When TiBiSe2 [#13] is calculated with r2SCAN, the nearest-neighbour bond length d(Ti–Se) is 2.55 Å and the nearest-neighbour bond length d(Bi–Se) is 2.97 Å.

We ran r2SCAN on Pd3Ni2Co4 [#12] and found that its Co–Co nearest-neighbor distance is 2.38 Å, its nearest-neighbour bond length d(Co–Ni) is 2.46 Å and its nearest-neighbour bond length d(Ni–Pd) is 2.50 Å.

When PtPd14Te [#38] is calculated with r2SCAN, the Pd–Pd nearest-neighbor distance is 2.77 Å, the nearest-neighbour bond length d(Pd–Te) is 2.77 Å and the nearest-neighbour bond length d(Pd–Pt) is 2.78 Å.

We ran r2SCAN+rVV10 on Pu2LiCs3Br9 [#164] and found that its nearest-neighbour bond length d(Li–Br) is 2.70 Å, its nearest-neighbour bond length d(Pu–Br) is 2.85 Å and its nearest-neighbour bond length d(Cs–Br) is 3.94 Å.

When LiV3O13P3 [#11] is calculated with r2SCAN+U, the nearest-neighbour bond length d(P–O) is 1.50 Å, the nearest-neighbour bond length d(V–O) is 1.77 Å and the nearest-neighbour bond length d(Li–O) is 1.92 Å.

We ran r2SCAN+rVV10 on C3H7O8Yb [P-1] and found that its nearest-neighbour bond length d(H–O) is 0.99 Å, its nearest-neighbour bond length d(H–C) is 1.09 Å, its nearest-neighbour bond length d(C–O) is 1.26 Å and its nearest-neighbour bond length d(Yb–O) is 2.25 Å.

When C13H8N2OTe [C2] is calculated with r2SCAN+rVV10, the nearest-neighbour bond length d(C–H) is 1.08 Å, the nearest-neighbour bond length d(C–O) is 1.23 Å, the nearest-neighbour bond length d(C–N) is 1.32 Å, the C–C nearest-neighbor distance is 1.36 Å and the nearest-neighbour bond length d(N–Te) is 2.00 Å.

We ran r2SCAN on AuTiB [#63] and found that its B–B nearest-neighbor distance is 1.76 Å, its nearest-neighbour bond length d(Ti–B) is 2.33 Å and its nearest-neighbour bond length d(Au–B) is 2.37 Å.

When Al3ZnLa [#107] is calculated with r2SCAN, the nearest-neighbour bond length d(Zn–Al) is 2.48 Å and the nearest-neighbour bond length d(La–Al) is 3.28 Å.

When CuAgLiBr4 [#74] is calculated with r2SCAN+U+rVV10, the nearest-neighbour bond length d(Cu–Br) is 2.43 Å, the nearest-neighbour bond length d(Li–Br) is 2.54 Å and the nearest-neighbour bond length d(Ag–Br) is 2.63 Å.

When La21V8C12Bi7 [Fm-3m] is calculated with r2SCAN, the nearest-neighbour bond length d(V–C) is 2.01 Å, the nearest-neighbour bond length d(La–C) is 2.57 Å and the nearest-neighbour bond length d(La–Bi) is 3.46 Å.

We ran r2SCAN on NiCo3Y2As4 [#115] and found that its nearest-neighbour bond length d(Co–As) is 2.30 Å, its nearest-neighbour bond length d(Ni–As) is 2.42 Å and its nearest-neighbour bond length d(Y–As) is 3.08 Å.

When C16H12CoN6S2 [#15] is calculated with r2SCAN+rVV10, the nearest-neighbour bond length d(N–H) is 1.02 Å, the nearest-neighbour bond length d(C–H) is 1.08 Å, the nearest-neighbour bond length d(C–N) is 1.16 Å, the C–C nearest-neighbor distance is 1.38 Å, the nearest-neighbour bond length d(C–S) is 1.62 Å and the nearest-neighbour bond length d(Co–N) is 2.02 Å.

We ran r2SCAN on RbK2Cu2F7 [I4/mmm] and found that its nearest-neighbour bond length d(Cu–F) is 1.93 Å, its nearest-neighbour bond length d(K–F) is 2.62 Å and its nearest-neighbour bond length d(Rb–F) is 2.87 Å.

We ran r2SCAN+rVV10 on Ba3InCmS6 [#167] and found that its nearest-neighbour bond length d(In–S) is 2.64 Å, its Cm–S nearest-neighbor distance is 2.81 Å and its nearest-neighbour bond length d(Ba–S) is 3.16 Å.

When Pr(NO3)3·6H2O [#2] is calculated with r2SCAN+rVV10, the nearest-neighbour bond length d(H–O) is 0.97 Å, the nearest-neighbour bond length d(N–O) is 1.22 Å and the nearest-neighbour bond length d(Pr–O) is 2.43 Å.